When the gas-phase dissociative ionization e⁻ + Co(SiCl3)(CO)3 → Co(CO)3 + SiCl3⁺ + 2 e⁻ is calculated with r2SCAN-D4//ωB97X-D3(BJ) (remark: not checked against measurements; the double hybrid and the other functionals disagree), the thermochemical threshold energy at 0 K is 10.40 eV.